## Sr2CoNbO6 (Fm-3m), neutral Sr vacancy, 40-atom cell
r²SCAN results
M$_{tot}$ per cell: 18 μB
maximum local spin moment: 3.174 μB

## PtBiS(001) surface (P2$_1$3), film 12.6 angstroms in thickness
r²SCAN results
⟨d$_{NN}$⟩: 2.525 Å
extent of the slab's atomic coordinates along the surface normal: 11.30 Å
separation of the closest pair of atoms: 2.393 Å

## IrO2 (P42/mnm), Pt substituting for Ir, 1 in 8
optB88-vdW results
density of states within about 0.4 eV of the Fermi energy: 0.472 states/eV per atom

## Zn$_{12}$In (I4/mmm)
BLYP results
density of states within about 0.4 eV of the Fermi energy: 0.298 states/eV per atom

## Mg$_2$Nb$_2$O$_7$(110) surface (C2/m), film 15.5 angstroms in thickness
GGA-PBEsol results
theoretical band gap: 2.99 eV

## HfGe$_2$SiO$_8$ (Immm)
LDA results
average electron effective mass: 0.32 m₀

## VIr$_8$ (I4/mmm), neutral vanadium antisite on the iridium site (next to 11 Ir and 1 V), 27-atom simulation cell, V-rich chemical potentials
r²SCAN results
E$_{form}$: -1.43 eV

## TaWMo2, (010) film, about 9 Å thick (on the ordered crystal's own axes), with Nb for the outermost Mo
GGA-PBEsol results
density of states within about 0.2 eV of the Fermi energy: 0.739 states/eV per atom

## Ir2In5, (001) film, about 11 Å thick, with La for the outermost In
r²SCAN results
theoretical band gap: 0.00 eV

## TaNbP$_2$ (Pc), antimony substituting for phosphorus (next to 1 Nb and 5 Ta), substituted fraction x = 1/16
HSE06 results
theoretical E$_{LUMO}$ − E$_{HOMO}$: 0.000 eV

## Nb$_2$Mo$_2$S$_7$Se (P3m1)
vdW-DF results
density of states within about 0.4 eV of the Fermi energy: 0.374 states/eV per atom

## RbK2V3Cl18 (#44)
GGA-PBEsol results
ρ$_{calc}$: 2.364 g cm⁻³
⟨d$_{NN}$⟩: 2.394 Å
unit-cell edge length a: 6.850 Å
cell parameter along the b axis: 20.45 Å
c lattice constant: 9.573 Å
average distance from K to its 12 nearest neighbors: 3.390 Å